First-principles data

Within PBEsol, the (10-10) alpha-Hf surface (film thickness 8.2 Å) is found to have a mean distance to the nearest neighbour of 3.024 Å, a distance between the film's outermost nuclei of 6.164 Å and a shortest distance between two atoms of 3.022 Å. Within PBEsol, the (11-20) RuIr surface [P-6m2] (film thickness 5.4 Å) is found to have a mean distance to the nearest neighbour of 2.553 Å, a distance between the film's outermost nuclei of 3.827 Å and a shortest distance between two atoms of 2.544 Å. The (11-20) surface of LaY [P3m1] (7.4 Å film) was studied in PBE, where its mean distance to the nearest neighbour equals 3.489 Å, its distance between the film's outermost nuclei equals 5.703 Å and its shortest distance between two atoms equals 3.417 Å. Within PBEsol, a (110) thin film of RuNiAl2 (thickness ≈ 10 Å, Ge substituted for the outermost Al) is found to have a mean distance to the nearest neighbour of 2.500 Å, a height between the outermost atoms of 8.480 Å and a distance from a replaced site to the nearest atom of the rest of the film of 2.517 Å. Within PBEsol, the (0001) ordered W0.8Mo0.2 surface [R-3m] (film thickness 9.1 Å) is found to have a mean distance to the nearest neighbour of 2.573 Å, a distance between the film's outermost nuclei of 7.661 Å and a shortest distance between two atoms of 2.481 Å. The (001) surface of SrCuO2 [Cmcm] (6.0 Å film) was studied in PBE, where its mean distance to the nearest neighbour equals 2.046 Å, its distance between the film's outermost nuclei equals 3.997 Å and its shortest distance between two atoms equals 1.858 Å. The (111) surface of Ti [Fm-3m] (19.0 Å film) was studied in PBE, where its mean distance to the nearest neighbour equals 2.843 Å, its distance between the film's outermost nuclei equals 16.40 Å and its shortest distance between two atoms equals 2.781 Å. the (100) β-Sn surface (film thickness 14.8 Å) was studied in PBE, where its mean distance to the nearest neighbour equals 3.060 Å, its distance between the film's outermost nuclei equals 12.04 Å and its shortest distance between two atoms equals 3.059 Å. Within PBE, the (100) eta2-AlCu surface [C2/m] (film thickness 15.9 Å) is found to have a mean distance to the nearest neighbour of 2.470 Å, a distance between the film's outermost nuclei of 14.56 Å and a shortest distance between two atoms of 2.359 Å. The (110) facet of orthorhombic tridymite (SiO2) [C2221] (film thickness 4.3 Å) was studied in PBEsol, where its mean distance to the nearest neighbour equals 1.632 Å, its distance between the film's outermost nuclei equals 2.264 Å and its shortest distance between two atoms equals 1.613 Å. the (100) LaMnFeGe2 surface [I-4m2] (film thickness 8.2 Å) was studied in PBE, where its mean distance to the nearest neighbour equals 2.498 Å, its distance between the film's outermost nuclei equals 6.510 Å and its shortest distance between two atoms equals 2.339 Å. the (100) ordered PbS0.8Se0.2 surface [Immm] (film thickness 4.3 Å) was studied in PBE, where its mean distance to the nearest neighbour equals 2.748 Å, its distance between the film's outermost nuclei equals 1.978 Å and its shortest distance between two atoms equals 2.725 Å. Within PBE, the (100) Ti3NbN4 surface [I4/mmm] (film thickness 6.4 Å) is found to have a mean distance to the nearest neighbour of 2.068 Å, a distance between the film's outermost nuclei of 4.507 Å and a shortest distance between two atoms of 1.995 Å. The (110) surface of zinc-blende GaP [F-43m] (9.6 Å film) was studied in PBEsol, where its mean distance to the nearest neighbour equals 2.335 Å, its distance between the film's outermost nuclei equals 8.098 Å and its shortest distance between two atoms equals 2.316 Å. Within PBE, the (11-20) InAlAsSb surface [R3m] (film thickness 7.9 Å) is found to have a mean distance to the nearest neighbour of 2.673 Å, a distance between the film's outermost nuclei of 6.186 Å and a shortest distance between two atoms of 2.475 Å. A sheet of TaAsBr [R3m] (2 layers) was studied in PBE+D3(BJ), where its mean distance to the nearest neighbour equals 2.607 Å, its height between the outermost atoms equals 9.774 Å and its mean spacing of the layers equals 6.324 Å. the (11-20) TiMoN2 surface [P-6m2] (film thickness 7.1 Å) was studied in PBEsol, where its mean distance to the nearest neighbour equals 2.055 Å, its distance between the film's outermost nuclei equals 5.602 Å and its shortest distance between two atoms equals 1.968 Å. the (100) ZrLiSiAs surface [P4/nmm] (film thickness 5.4 Å) was studied in PBEsol, where its mean distance to the nearest neighbour equals 2.560 Å, its distance between the film's outermost nuclei equals 4.710 Å and its shortest distance between two atoms equals 2.483 Å. Within rev-vdW-DF2, a two-dimensional crystal of SnCuO2 [Cm] (number of layers: 2) is found to have a mean distance to the nearest neighbour of 1.965 Å, a height between the outermost atoms of 16.01 Å and a mean spacing of the layers of 9.598 Å. The (010) surface of Al5InN6 [C2/m] (13.3 Å film) was studied in PBEsol, where its mean distance to the nearest neighbour equals 1.984 Å, its distance between the film's outermost nuclei equals 11.90 Å and its shortest distance between two atoms equals 1.946 Å. Within PBEsol, the (11-20) ordered AlAs0.8Sb0.2 surface [R3m] (film thickness 8.2 Å) is found to have a mean distance to the nearest neighbour of 2.464 Å, a distance between the film's outermost nuclei of 7.338 Å and a shortest distance between two atoms of 2.430 Å. A two-dimensional crystal of ordered Sn0.5Ge0.5Se2 [P2/m] (number of layers: 2) was studied in r2SCAN+D3(BJ), where its mean distance to the nearest neighbour equals 2.599 Å, its height between the outermost atoms equals 9.300 Å and its mean spacing of the layers equals 6.195 Å. Within PBEsol, the (0001) hexagonal Gd2O3 surface [P-3m1] (film thickness 5.8 Å) is found to have a mean distance to the nearest neighbour of 2.300 Å, a distance between the film's outermost nuclei of 4.168 Å and a shortest distance between two atoms of 2.230 Å. Within PBEsol, the (010) Bi3SbSeTe5 surface [Cm] (film thickness 6.5 Å) is found to have a mean distance to the nearest neighbour of 2.837 Å, a distance between the film's outermost nuclei of 5.870 Å and a shortest distance between two atoms of 2.543 Å.